Computed values

| compound | space group | system | method | remark | result |
|---|---|---|---|---|---|
| LiAgIn2Se4 | I-4 | - | HSE12s | - | Debye temperature from elastic wave velocities 195.1 K |
| Na3H2F | I4/mmm | - | DD-r2SCANH | - | calculated bandgap energy 7.2 eV |
| tetragonal AuGaNSr2 | P4/mmm, no. 123 | - | LDA | - | DOS near EF (about ±0.2 eV) 0.477 states/eV per atom |
| Zr2GaSb3 | P-4m2 | +3.6% shear strain between [100] and [001] | TPSS | - | DOS near EF (about ±0.2 eV) 0.378 states/eV per atom |
| InZnAs2 | P2/m | on the lattice of InAuAs2 | HSE03 | - | DOS near EF (about ±0.2 eV) 0.397 states/eV per atom; avg. Fermi velocity vF 7.238 10⁵ m/s |
| Pd5Li | Cmmm | - | r2SCAN | - | density ρ 10.32 g/cm3; mean NN distance 2.712 Å; unit cell dimension a 3.847 Å; cell length b 11.70 Å; cell parameter along the c axis 3.852 Å; mean distance d_avg of the 12 nearest atoms from the Li site 2.719 Å |
| tetragonal Ag2S4W | I-42m, no. 121 | - | r2SCAN+rVV10 | without LO-TO splitting | maximum zone-center phonon frequency (no LO-TO splitting) 452 cm-1 |
| Zr2Zn2Sn | Cmmm | - | vdW-DF3-opt1 | - | enthalpy of formation -0.4 eV/atom |
| monoclinic Pb3Se2Sn3Te4 | C2/m, no. 12 | - | PBEsol | - | modulus of rigidity (Hill average) 27.92 GPa; Hill-averaged Young's modulus 70.00 GPa; Poisson's ratio (Voigt–Reuss–Hill average) 0.254; speed of sound (longitudinal, polycrystalline) 3.370 km s⁻¹; transverse acoustic velocity vT in polycrystalline form 1.936 km s⁻¹; Debye temperature from elastic wave velocities 204.7 K |
| cubic Pb2Rh | Fm-3m, no. 225 | - | PBEsol | doubtful | DOS near EF (about ±0.4 eV) 0.547 states/eV per atom |
| monoclinic BeHg3Mg2Se3Te3 | Cm, no. 8 | - | PBEsol | without LO-TO splitting | maximum zone-center phonon frequency (no LO-TO splitting) 386 cm-1 |
| rhombohedral GaIn3Se4 | R3m, no. 160 | biaxially strained by -1.5% in the (0001) plane | r2SCAN+D3(BJ) | - | calculated bandgap energy 1.1 eV |
| tetragonal AgLiO4Sr2 | P4/mmm, no. 123 | uniaxially strained by -1.5% along [001] | AM05 | - | lowest optical phonon frequency at Γ (imaginary shown as negative) 110.4 cm-1 |
| orthorhombic Mg4SeTe3 | Amm2, no. 38 | - | HSE06 | - | calculated minimum direct band gap 2.760 eV |
| trigonal I2Sr2Te | P-3m1, no. 164 | biaxially strained by +2% in the (0001) plane | r2SCAN+D3(BJ) | - | lowest optical phonon frequency at Γ (imaginary shown as negative) 44.90 cm-1 |
| tetragonal RhTi2 | I4/mmm, no. 139 | uniaxially strained by -2% along [001] | r2SCAN | - | lowest optical phonon frequency at Γ (imaginary shown as negative) 176.5 cm-1 |